Calculated properties

HSE06-D3//r2SCAN+rVV10 gives trifluoroacetylacetone (enol) adsorbed on hydroxylated anatase TiO2(001), with 4.7 terminal OH per nm² (non-dissociative adsorption, θ = 0.78 nm⁻²) (remark: not checked against measurements; the real surface's reconstruction is left out) an energy of adsorption, negative when adsorption is favorable of -0.87 eV.
r2SCAN+rVV10//rev-vdW-DF2 predicts that orthorhombic Zn₁₆Ti [Cmcm, orthorhombic] (remark: not checked against measurements) has a formation enthalpy at 298 K including harmonic vibrational contributions of -0.069 eV/atom.
HSE06 hybrid DFT gives a C substitutional on Si next to a Ga substitutional on Si (C_Si–Ga_Si) in low quartz (SiO₂) (charge 0, spin 1/2, about C1 symmetry, nucleus: O with 2 Si at 1.60 to 1.62 Å, 2.58 Å from the atom with the most spin) a ¹⁷O A-tensor eigenvalue of smallest magnitude of 6.21 MHz, a ¹⁷O principal hyperfine coupling constant (middle by magnitude) of 6.23 MHz, an oxygen-17 hyperfine interaction tensor eigenvalue farthest from zero of -20.5 MHz and a core-polarisation term of the isotropic ¹⁷O HFCC of 7.14 MHz.
DLPNO-CCSD(T)/CBS//B3LYP-D4 plus ωB97M-V/SMD solvation with no outer waters gives the aqueous-phase ligand exchange equilibrium [Co(NH₃)₂(H₂O)₄]³⁺ + NH₃ ⇄ [Co(NH₃)₃(H₂O)₃]³⁺ + H₂O (remark: the same calculation in ωB97M-V/SMD missed its lab check; the method's mean absolute error on like measurements is 9.5 log units; a species may have a lower form) a log10 of the complex formation constant at 25 °C of 12.2.
LAK + Boltzmann transport predicts that fcc Cu(100) with one adsorbed Cu atom per cell (surface area per cell: 102 Å²) (remark: the same calculation in r2SCAN missed its lab check) has a fraction of drift momentum lost in surface scattering, 1 - p (0 if specular) of 0.152, a surface-scattering contribution to the resistivity–thickness product per surface, thick-film limit of 1.73 μΩ cm nm, a σd (diffuse scattering, per defect) of 14.8 Å² and a resistivity-thickness product increment from surface defects, per unit areal density (1 nm⁻²), referenced to the clean surface of 1.69 μΩ cm nm.
HSE06 on r2SCAN geometries predicts that an O atom (bonded to 2 In and 2 Zn; 3.23 Å from the defect) at an O vacancy (charge 0; the missing O was bonded to 3 In and 1 Zn; nearest metals In at 1.7 Å, In at 2.1 Å, Zn at 2.3 Å, In at 2.4 Å and Zn at 3.3 Å) in amorphous In-Ga-Zn oxide (In:Ga:Zn = 4:1:1) (remark: such values missed their lab check; a learned potential made the glass; it may ionize in a larger cell) has a ¹⁷O QCC (C_Q) of -2.30 MHz.
transition-state theory on rev-vdW-DF2//r2SCAN+rVV10 predicts that the reaction ZnEt* → Zn* + Et* (further dissociation; following ZnEt2 → ZnEt* + Et*; the grafted Zn is bonded to three Ru of the surface) on clean Ru(0001) (slab model with a 1.01 nm² lateral cell) (remark: not checked against measurements) has a log k (base 10, s⁻¹), 100 °C of 6.5, a log k (base 10, s⁻¹), 200 °C of 7.7, a log k (base 10, s⁻¹), 300 °C of 8.5 and a log k (base 10, s⁻¹), 400 °C of 9.0.
PBEsol ΔSCF on r2SCAN geometries predicts that an As substitutional on Zr (As_Zr) in m-ZrO₂ (charge +1, atom: Zr with 7 O at 2.04 to 2.32 Å, 3.9 Å from the defect) (remark: such values missed their lab check, which had only other elements) has a Zr 3d core-level shift relative to the perfect crystal of 0.41 eV.
LAK on r2SCAN geometries gives an O atom (bonded to 3 Ga; 2.57 Å from the defect) at interstitial H (charge +1; as a hydroxyl; nearest metals Ga at 2.4 Å, Ga at 2.5 Å, Ga at 2.6 Å, Ga at 2.6 Å and Ga at 2.7 Å) in amorphous Ga2O3 (remark: such values missed their lab check; a learned potential made the glass) a ¹⁷O QCC (C_Q) of 6.30 MHz.
ωB97X-D3(BJ) gives gaseous GaF3(SMe2) (name: (dimethyl sulfide)trifluorogallium) a largest angle subtended at Ga by F and S of 103 degrees.
B2GP-PLYP-D3(BJ)//ωB97X-D3(BJ) gives the gas-phase dissociative electron attachment e⁻ + Ge(CH2SiMe3)Cl3 → GeCl3⁻ + CH2SiMe3 (remark: not checked against measurements) a thermodynamic threshold energy at 0 K of -0.34 eV.
transition-state theory on r2SCAN+rVV10 predicts that the reaction O-H* + Ti(NMe2)4 → O-Ti(NMe2)3* + HNMe2 (Ti(NMe2)4 = tetrakis(dimethylamido)titanium) on amorphous HfO₂ with 6.7 OH/nm² (in-plane cell area 1.19 nm², pressure of the gas 10 Pa) (remark: this method missed its lab check on sticking probabilities; one patch of a glass that a learned potential made; other bonds change too) has a lg(k_rev/s⁻¹), T = 250 °C of 6.9 and a log10 γ (γ = reaction probability per collision) at 250 °C of 0.0.